Calculated properties

vdW-DF predicts that a (001)-oriented surface of rock-salt TiN in Fm-3m, No. 225 (4.2 Å thick film) (remark: doubtful: it includes the strain energy of another functional's geometry) has a surface energy of 1.32 J/m².
optB88-vdW gives an oxygen-on-nitrogen substitution (next to 2 In and 4 Sc) in ordered Sc0.8In0.2N in C2/m, No. 12 (substitution level 1/15) (remark: doubtful: it includes the strain energy of another functional's geometry) a substitution energy of -2.60 eV.